crystal & symmetry & case & functional & remark & result \\
\hline
Y$_{5}$S$_{7}$ & C2/m & r2SCAN-relaxed structure, b < c < a & PBEsol + Boltzmann transport with a constant relaxation time & the same calculation in r2SCAN missed its lab check on Hall coefficients for a constant mean free path; a component's sign depends on the scattering that is assumed; so anisotropic that a polycrystal's value can lie far from the mean & direction-averaged ordinary low-field Hall coefficient R$_{H}$ at 295 K (negative for electrons) -10.4 ×10⁻¹⁰ m³/C \\
SnHf & P2$_{1}$3 & after r2SCAN structural relaxation & PBEsol + Boltzmann transport with a constant relaxation time & the same calculation in r2SCAN missed its lab check on Hall coefficients for a constant mean free path; the lattice has imaginary phonons at 295 K in one or more functionals & normal Hall coefficient at 295 K (low field, negative for n-type conduction) 1.68 ×10⁻¹⁰ m³/C \\
Ta$_{2}$LaLi$_{2}$O$_{7}$ & I4/mmm & after r2SCAN structural relaxation & r²SCAN + Boltzmann transport with a constant relaxation time & this method missed its lab check on Hall coefficients for a constant mean free path; the mean Hall coefficient's sign depends on the scattering that is assumed; so anisotropic that a polycrystal's value can lie far from the mean; numerically unsure, as it hardly conducts in one direction & ordinary R$_{H}$ at 295 K (H ∥ a, low-field limit, negative if electron-like) 9.04 ×10⁻¹⁰ m³/C; ordinary Hall coefficient R$_{0}$ in the low-field limit (T = 295 K, H ∥ c, negative for electrons) -8.87 ×10⁻¹⁰ m³/C; direction-averaged ordinary low-field Hall coefficient R$_{H}$ at 295 K (negative for electrons) 3.07 ×10⁻¹⁰ m³/C \\
LaOs2 & P63/mmc & r2SCAN structure & r²SCAN + Boltzmann transport with a constant relaxation time & this method missed its lab check on Hall coefficients for a constant mean free path; a component's sign depends on the scattering that is assumed & ordinary R$_{H}$ at 295 K (H ∥ a, low-field limit, negative if electron-like) 0.834 ×10⁻¹⁰ m³/C; ordinary Hall coefficient R$_{0}$ in the low-field limit (T = 295 K, H ∥ c, negative for electrons) -3.18 ×10⁻¹⁰ m³/C; direction-averaged ordinary low-field Hall coefficient R$_{H}$ at 295 K (negative for electrons) -0.505 ×10⁻¹⁰ m³/C \\
Ir$_{3}$Lu$_{5}$ & P6$_{3}$/mcm & after r2SCAN structural relaxation & PBEsol + Boltzmann transport with a constant relaxation time & the same calculation in r2SCAN missed its lab check on Hall coefficients for a constant mean free path; the mean Hall coefficient's sign depends on the scattering that is assumed; may not be converged & ordinary R$_{H}$ at 295 K (H ∥ a, low-field limit, negative if electron-like) 1.10 ×10⁻¹⁰ m³/C; ordinary Hall coefficient R$_{0}$ in the low-field limit (T = 295 K, H ∥ c, negative for electrons) 0.696 ×10⁻¹⁰ m³/C; direction-averaged ordinary low-field Hall coefficient R$_{H}$ at 295 K (negative for electrons) 0.963 ×10⁻¹⁰ m³/C \\
RhYSi & Pnma & r2SCAN cell and atomic positions, with c > a > b & r²SCAN + Boltzmann transport with a constant relaxation time & this method missed its lab check on Hall coefficients for a constant mean free path & ordinary R$_{H}$ at 295 K (H ∥ a, low-field limit, negative if electron-like) 1.51 ×10⁻¹⁰ m³/C; ordinary Hall effect (OHE) coefficient in a weak b-axis magnetic field at 295 K (negative for electrons) 1.98 ×10⁻¹⁰ m³/C; ordinary Hall coefficient R$_{0}$ in the low-field limit (T = 295 K, H ∥ c, negative for electrons) -3.27 ×10⁻¹⁰ m³/C; direction-averaged ordinary low-field Hall coefficient R$_{H}$ at 295 K (negative for electrons) 0.072 ×10⁻¹⁰ m³/C \\
PbCdLi$_{2}$ & Fm$\bar{3}$m & after r2SCAN structural relaxation & HSE06 + Boltzmann transport with a constant relaxation time & the same calculation in r2SCAN missed its lab check on Hall coefficients for a constant mean free path; the mean Hall coefficient's sign depends on the scattering that is assumed & normal Hall coefficient at 295 K (low field, negative for n-type conduction) -0.287 ×10⁻¹⁰ m³/C \\
Cu$_{4}$Na$_{3}$S$_{4}$ & Pbam & r2SCAN-relaxed structure, c < a < b & r²SCAN + Boltzmann transport with a constant relaxation time & this method missed its lab check on Hall coefficients for a constant mean free path; the mean Hall coefficient's sign depends on the scattering that is assumed; so anisotropic that a polycrystal's value can lie far from the mean; numerically unsure, as it hardly conducts in one direction & ordinary R$_{H}$ at 295 K (H ∥ a, low-field limit, negative if electron-like) -1.61 ×10⁻¹⁰ m³/C; ordinary Hall effect (OHE) coefficient in a weak b-axis magnetic field at 295 K (negative for electrons) -6.67 ×10⁻¹⁰ m³/C; ordinary Hall coefficient R$_{0}$ in the low-field limit (T = 295 K, H ∥ c, negative for electrons) 35.3 ×10⁻¹⁰ m³/C; direction-averaged ordinary low-field Hall coefficient R$_{H}$ at 295 K (negative for electrons) 8.99 ×10⁻¹⁰ m³/C \\
Al$_{6}$Ru & Cmcm & r2SCAN cell and atomic positions, with c > a > b & LAK + Boltzmann transport with a constant relaxation time & the same calculation in r2SCAN missed its lab check on Hall coefficients for a constant mean free path; a component's sign depends on the scattering that is assumed; so anisotropic that a polycrystal's value can lie far from the mean & ordinary R$_{H}$ at 295 K (H ∥ a, low-field limit, negative if electron-like) 0.637 ×10⁻¹⁰ m³/C; ordinary Hall effect (OHE) coefficient in a weak b-axis magnetic field at 295 K (negative for electrons) 8.42 ×10⁻¹⁰ m³/C; ordinary Hall coefficient R$_{0}$ in the low-field limit (T = 295 K, H ∥ c, negative for electrons) 22.0 ×10⁻¹⁰ m³/C; direction-averaged ordinary low-field Hall coefficient R$_{H}$ at 295 K (negative for electrons) 10.3 ×10⁻¹⁰ m³/C \\
hexagonal tungsten monocarbide & - & - & RPBE + Boltzmann transport with electron-phonon scattering & the same calculation in r2SCAN missed its lab check on Hall coefficients for a constant mean free path & ordinary R$_{H}$ at 295 K (H ∥ a, low-field limit, negative if electron-like) 12.6 ×10⁻¹⁰ m³/C; ordinary Hall coefficient R$_{0}$ in the low-field limit (T = 295 K, H ∥ c, negative for electrons) 19.2 ×10⁻¹⁰ m³/C; direction-averaged ordinary low-field Hall coefficient R$_{H}$ at 295 K (negative for electrons) 14.8 ×10⁻¹⁰ m³/C; phonon-limited Hall mobility at 295 K from direction-averaged transport coefficients 110 cm²/(V s) \\
ZnPtSc & Cmcm & r²SCAN meta-GGA geometry, axes labelled b, c, a from longest to shortest & HSE06 + Boltzmann transport with a constant relaxation time & the same calculation in r2SCAN missed its lab check on Hall coefficients for a constant mean free path; a component's sign depends on the scattering that is assumed & ordinary R$_{H}$ at 295 K (H ∥ a, low-field limit, negative if electron-like) 0.881 ×10⁻¹⁰ m³/C; ordinary Hall effect (OHE) coefficient in a weak b-axis magnetic field at 295 K (negative for electrons) 0.450 ×10⁻¹⁰ m³/C; ordinary Hall coefficient R$_{0}$ in the low-field limit (T = 295 K, H ∥ c, negative for electrons) -0.542 ×10⁻¹⁰ m³/C; direction-averaged ordinary low-field Hall coefficient R$_{H}$ at 295 K (negative for electrons) 0.263 ×10⁻¹⁰ m³/C \\
TlPt$_{5}$P & P4/mmm & after r2SCAN structural relaxation & r²SCAN + Boltzmann transport with a constant mean free path & this method missed its lab check; a component's sign depends on the scattering that is assumed & ordinary R$_{H}$ at 295 K (H ∥ a, low-field limit, negative if electron-like) -1.17 ×10⁻¹⁰ m³/C; ordinary Hall coefficient R$_{0}$ in the low-field limit (T = 295 K, H ∥ c, negative for electrons) 19.6 ×10⁻¹⁰ m³/C; direction-averaged ordinary low-field Hall coefficient R$_{H}$ at 295 K (negative for electrons) 5.75 ×10⁻¹⁰ m³/C \\